Calculated properties

KLaSn (Pnma)
functional: r²SCAN
E$_{hull}$ (compound itself excluded from the hull): 92 meV per atom